formula & symmetry & case & measured & functional & theoretical energy band gap [eV] \\
\hline
SnO2 & Pbca & - & SnO2 (P42/mnm): band gap = 3.6 eV (n-type) & mTASK & 3.0 \\
SrMg$_2$Zn$_2$ & I4/mmm, tetragonal & - & - & HISS & 0.0 \\
Cs2CdO2 & I4/mmm & - & - & HSE06 hybrid DFT & 3.0 \\
MgCd2AsClI2 & Pm & - & - & HSE06 hybrid DFT & 1.8 \\
MgPd5As & P4/mmm & - & - & r2SCAN meta-GGA & 0.0 \\
RuCu$_2$Al$_2$ & P3m1, trigonal & - & - & HSE06 hybrid DFT & 0.0 \\
Ca2Mg4TeS5 & C2/m & - & - & GAM & 1.6 \\
Mg$_2$ZnHg$_3$Se$_3$Te$_3$ & Cm, monoclinic & - & - & HSE06 hybrid DFT & 0.8 \\
YOH & R-3m, rhombohedral & - & YOH (fcc): optical gap = 3.6 eV (film, direct allowed transitions, approximate value) & HSE06 hybrid DFT & 4.1 \\
ZrIr2Ni & P4/mmm & - & - & HSE12s & 0.0 \\
LiVCoAl & F-43m, cubic & - & - & DFT (PBEsol) & 0.2 \\
FrAg$_4$Br$_5$ & Immm, orthorhombic & fixed FrK$_4$Br$_5$ cell & - & DFT (PBEsol) & 0.4 \\